Computed values

Compound, Space group, System, Theory, Remark, Result
Mo, "Im-3m, no. 229", "bound vacancy–nitrogen pair, vacancies in equilibrium, under 1 bar each of NH3 and H2, if no compound forms", PBEsol on rescaled r²SCAN geometries, not checked against measurements, log10 of the equilibrium concentration of dissolved N in atoms per host atom at 100 °C -28.0; log10 of the equilibrium concentration of dissolved N in atoms per host atom at 400 °C -14.6; log10 of the equilibrium concentration of dissolved N in atoms per host atom at 800 °C -8.2
β-Si3N4, P63/m, "P on Si's site next to P on Si's site, charge +1, spin 1/2, about C1 symmetry, nucleus: Si with 4 N at 1.72 to 1.76 Å, 3.02 Å from the atom with the most spin", HSE06 hybrid DFT, this charge is never the stable one; the isotropic part lacks core polarization, ²⁹Si Fermi contact term -22.6 MHz; ²⁹Si anisotropic HFCC A_aniso (A∥ = A_iso + 2A_aniso) -1.48 MHz
"dried a-SiO2 with strained, exposed Si atoms and 1.4 free OH groups per nm²", -, "Hf atom (bonded to 4 Br, and to O of the surface) of intact adsorbed HfBr4, coverage 0.69 per nm²", PBEsol ΔSCF on r²SCAN+rVV10 geometries, "its lab check passed, but had no case like this; one small patch, and a learned potential made the glass; the surface is metastable, as it has a lower form; its calibration, in a metal, may not carry over; at best metastable, as a reacted form is lower; less sure for a transition metal in a compound", Hf 4f7/2 XPS binding energy referred to the vacuum level of the surface before adsorption and calibrated to a single measured peak 22.78 eV
gas-phase dissociative ionization e⁻ + IrCp(CO)(NH3) → IrCp(CO) + NH3⁺ + 2 e⁻, -, -, B2GP-PLYP-D3(BJ)//ωB97X-D3(BJ), not checked against measurements; a ground state's spin is unsure, thermodynamic energy threshold E_thr at 0 K 11.78 eV